MoS2 (molybdenum disulfide), two-dimensional crystal, +0.5% equibiaxial in-plane strain | LAK | E_vac − E_CBM 4.27 eV
ordered SnS0.5Se0.5, two-dimensional crystal, uniaxially strained in-plane by +0.8%, normal to a shortest lattice vector | DFT-PBEsol | E_vac − E_CBM 3.54 eV
Mo3SSe3Te2, sheet, +1% biaxial strain in its plane | DFT-PBEsol (remark: doubtful) | E_vac − E_CBM 3.99 eV
Bi5SbTe9, two-dimensional crystal, -1% equibiaxial in-plane strain | r²SCAN+rVV10 | E_vac − E_CBM 4.11 eV